First-principles data

- Rb2CdF2Cl2, (100) film, about 9 Å thick (on the ordered crystal's own axes), with Zn for the outermost Cd: DFT-PBEsol valence band maximum below the vacuum level 6.0 eV
- tetragonal FrTl$_2$Cl$_3$ (I4/mmm, tetragonal), (100) slab, 4.7 Å thin film: mBEEF valence band maximum below the vacuum level 5.9 eV